{"formula": "Al7Cu", "sg": "C2/m", "case": "neutral Cu vacancy (VCu), supercell size: 32 atoms", "xc": "optB88-vdW", "N(E) within ~0.4 eV of EF [states/eV per atom]": 0.367}
{"formula": "Ru2P (diruthenium phosphide)", "sg": "Fm-3m", "case": "Ni incorporated on the Ru sublattice (NiRu), 1/16 substitution", "xc": "vdW-DF-cx", "N(E) within ~0.4 eV of EF [states/eV per atom]": 1.061}